Simulation summary

| compound | system | method | remark | result |
|---|---|---|---|---|
| Ba<sub>2</sub>Bi<sub>2</sub>O<sub>5</sub> (100) on LaCuO<sub>2</sub> (01-12) | - | r2SCAN+rVV10 | - | separation work 0.77 J/m^2; minimum atom–atom distance between film and substrate 2.38 angstrom; interface dipole -0.02 eV |
| Sb(0001) on YF3(001) (β-YF3 structure) | - | r2SCAN+rVV10 with HSE06 band edges | - | n-type barrier height 4.50 eV |
| film of Ni (111) on CaSnO<sub>3</sub> (001) (orthorhombic perovskite type) | - | r2SCAN+rVV10 with HSE06 band edges | - | n-type barrier height 0.61 eV |
| Sc<sub>2</sub>O<sub>3</sub> (100) on ferroelectric orthorhombic ZrO<sub>2</sub> (100) | - | r2SCAN+rVV10 | - | separation work 1.80 J/m^2; minimum atom–atom distance between film and substrate 2.09 angstrom; interface dipole -0.23 eV |
| amorphous Sc<sub>0.6</sub>Y<sub>0.4</sub>O<sub>1.5</sub>/single-layer MoS<sub>2</sub> insulator-semiconductor interface | - | r2SCAN meta-GGA | a learned potential made the glass; this method failed its lab check | insulator mass density ρ 4.289 g cm⁻³; electronic dielectric constant of the gate insulator 4.027 |
| interfacial indium impurity on silicon lattice sites, ZrSi<sub>2</sub>(010) on Si(001) | sheet concentration of 0.42×10¹⁴ atoms/cm² | r2SCAN meta-GGA | the contact is strongly strained; an idealized interface; this method failed its lab check | segregation energy relative to bulk silicon -0.92 eV; energy of segregation to the interface from within ZrSi<sub>2</sub> 0.34 eV |
| YPd<sub>3</sub> (111) on Ti<sub>3</sub>Ge (101) | - | r2SCAN+rVV10 | - | separation work 3.29 J/m^2; minimum atom–atom distance between film and substrate 2.38 angstrom; work function difference (YPd<sub>3</sub> minus Ti<sub>3</sub>Ge) 0.41 eV |
| Gd contact to AlAs (110) | - | r2SCAN meta-GGA | - | interfacial energy γ -1.94 J/m^2 |
| W<sub>5</sub>Si<sub>3</sub> contact to diamond (110) | - | r2SCAN meta-GGA | - | interfacial energy γ 3.64 J/m^2 |
| CoSi (111)/BaPdS<sub>2</sub> (110) | - | r2SCAN+rVV10 with HSE06 band edges | this method failed a lab check: a barrier's change between two metals on one substrate | n-type barrier height 0.14 eV; p-type barrier height 1.06 eV |
| MoO<sub>3</sub> (100) on top of Bi<sub>2</sub>SiO<sub>5</sub> (100) | - | r2SCAN+rVV10 with HSE06 band edges | - | valence band step from Bi<sub>2</sub>SiO<sub>5</sub> to MoO<sub>3</sub> -1.75 eV |
| amorphous ZrO<sub>2</sub> with a crystalline W<sub>3</sub>MoN<sub>4</sub> overlayer, with 4.5 O/nm² at the interface | - | r2SCAN meta-GGA | a learned potential made the glass; this method failed its lab check | Φ<sub>m</sub>,eff 4.802 eV |